Calculated properties

1. Ca2Pd2Al4SiGe (Amm2): LAK DOS near EF (about ±0.4 eV) 0.226 states/eV per atom, E_mix (ref. CaPdAl2Ge and CaPdAl2Si, both I4mm) 0.705 meV/atom
2. AlCuPtRh (F-43m), Ir_Pt defect, site fraction 1/8: LDA DOS near EF (about ±0.4 eV) 0.529 states/eV per atom